Simulation summary

wurtzite CdTe (P63mc), (10-10) surface, 4.0 Å film | DFT (LDA) | CBM depth below vacuum 3.81 eV [expt.: CdTe (zinc blende, F-43m): electron affinity 4.3 eV]